Simulation summary

Within r2SCAN+rVV10, the Fm-3m Al(111)/P4<sub>2</sub>/mnm TiO<sub>2</sub>(100) interface is found to have a shortest distance across of 1.80 Å and an interface dipole of -1.37 eV.